When Cd₂SnGeAs₄ in P4̄2m, no. 111 is calculated with PBEsol, the atomic volume is 26.6 A^3/atom.
We ran r2SCAN on SrMoW5S8 in P1 and found that its mass density is 7.764 g/cm3.